Calculated properties

| compound | space group | system | theory | ionization potential [eV] |
|---|---|---|---|---|
| TlSe-type InGaTe2 | - | (100) facet, 12.4 Å thin film | r²SCAN+rVV10 | 5.1 |
| MgZn2S2Te | Imm2, orthorhombic | (100) facet, 10.0 Å thin film | GGA-PBEsol | 5.2 |